DFT results

bare (010) β-Ga2O3, surface Ga atom (bonded to 4 O; 0.7 Å below the adsorbate-free surface's top heavy atom) beside reacted H2 (split into H (on Ga) and H (on O)), adsorption density 0.73 nm⁻²
functional: PBEsol ΔSCF on r²SCAN+rVV10 geometries
remark: its lab check passed, but had no case like this; the surface is metastable, as it has a lower form; other products may be lower
Ga 2p3/2 binding energy shift relative to the substrate peak: 0.91 eV

bare tetragonal SrTiO3(001), TiO2-ended, ordered monolayer of the amine C6H7N (R-NH2 → RNH2*, R = phenyl), surface density 2.2 molecules per nm², 2 in each cell
functional: rev-vdW-DF2
remark: this kind of calculation missed its lab check; such changes were mostly too negative
WF shift vs. uncoated substrate (flat-band vacuum-level step): -1.27 eV

θ-aluminum oxide in C2/m, Si-Si pair (Si(Al)–Si(Al)), q = +1, S = 1/2, at the Al site with 4 O neighbors (avg. 1.77 Å) and the Al site with 4 O neighbors (avg. 1.77 Å), approximately Cs symmetry
functional: HSE06 hybrid DFT
remark: this charge is never the stable one
integrated spin density summed over all Al sites: 0.05 electrons
integrated spin density summed over all O sites: 0.42 electrons
integrated spin density summed over all Si sites: 0.53 electrons

an O vacancy near the interface of Al2O3 on Ge(001), 6.0 Å into the amorphous Al2O3 from interface 1, the upper (001) face of Ge against Al2O3, at a site bonded to 3 Al
functional: HSE06 hybrid DFT
remark: one site in one model; one charge is only metastable; includes a wider rearrangement of the stack; this method missed its lab check; includes rebonding
mass-weighted structural difference between the equilibrium geometries in charge states +1 and 0: 4.4 amu^½ Å

CH2CH(CH)O* → CHCH(CH)O* + H* on Ir(100)
functional: r²SCAN+rVV10//rev-vdW-DF2
remark: not checked against measurements
ΔE_rxn (species adsorbed separately): -0.06 eV

CuCl(s) in F-43m, etch reaction CuCl(s) + 2 N2H4(g) → CuCl(N2H4)2(g)
functional: ωB97M-V//r²SCAN+rVV10
remark: only r2SCAN+rVV10 has a lab check's verdict
overall reaction energy per atom removed: 0.01 eV

3C-SiC in F-43m, Li on Si's site, charge -1, 2 unpaired electrons, no free-carrier scattering, 1e20 defects/cm³
functional: HSE06 (partly with r²SCAN force constants) + T-matrix and Boltzmann transport
remark: the same calculation in r2SCAN missed its lab check on dopants that give free carriers; the defect's scattering is probably a little low; leaves out scattering by the defect's spin or reorientation; may not be converged in the phonon mesh; rough, as its electronic state depends on the k-points
κ_lat at 300 K with the defect modeled as a pure force-constant perturbation: 222 W/m-K

reaction Ta(NH3)Cp2* → Ta(NH3)(Cp)* + (Cp)* on N-terminated ε-TaN(10-11)
functional: rev-vdW-DF2
remark: this method puts whole depositions too far uphill
ΔE_rxn (species adsorbed separately): -0.79 eV